Simulation summary

Calculations on Ba3ZnGe2 (Pnma) with r²SCAN yield a density of 5.04 g/cm^3, a signed distance to the hull of all other phases (positive above) of 48 meV per atom, a crystal binding energy relative to isolated atoms of 3.13 eV/atom and a DOS at the Fermi level of 0.08 per eV per atom. Calculations on HfTe5 (Cmcm) with r2SCAN+D4 yield a density of 6.62 g/cm^3, a signed distance to the hull of all other phases (positive above) of -13 meV per atom and a DOS at the Fermi level of 0.03 per eV per atom. In experiments on it, the density is 6.806 g/cm³ (298 K, pycnometry). Calculations on Ru63Zn (Fmm2) with r²SCAN yield a density of 12.37 g/cm^3, a signed distance to the hull of all other phases (positive above) of 12 meV per atom, a crystal binding energy relative to isolated atoms of 6.21 eV/atom and a DOS at the Fermi level of 0.77 per eV per atom. Calculations on C4H4N2S2 (P21/c) with r2SCAN+rVV10 yield a density of 1.66 g/cm^3, a signed distance to the hull of all other phases (positive above) of 154 meV per atom and a crystal binding energy relative to isolated atoms of 4.70 eV/atom. Calculations on tetragonal YC2 (I4/mmm) with r²SCAN yield a density of 4.49 g/cm^3, a crystal binding energy relative to isolated atoms of 6.81 eV/atom and a DOS at the Fermi level of 0.247 per eV per atom. Measurements on YC2 (I4/mmm) find a density of 4.58 g/cm³ (X-ray density) and a cohesive energy of 6.81 eV per atom (tetragonal, atomization energy from thermochemical data at 298 K). Calculations on K2O2 (Cmce) (without spin polarization) with r²SCAN yield a density of 2.43 g/cm^3 and a crystal binding energy relative to isolated atoms of 3.03 eV/atom. Measurements on K2O2 (Cmce) find a density of 2.4 g/cm³. Calculations on Ag2MgGeTe4 (I-42m) with r2SCAN+rVV10 yield a density of 5.43 g/cm^3, a signed distance to the hull of all other phases (positive above) of 34 meV per atom and a crystal binding energy relative to isolated atoms of 3.04 eV/atom. Calculations on SnTe2 (P-3m1) with r2SCAN+rVV10 yield a density of 6.71 g/cm^3, a signed distance to the hull of all other phases (positive above) of 53 meV per atom, a crystal binding energy relative to isolated atoms of 2.93 eV/atom and a DOS at the Fermi level of 0.52 per eV per atom.